DFT results

formula; symmetry; theory; mean electronic permittivity
Cd3O2S; Cc; r²SCAN; 6.55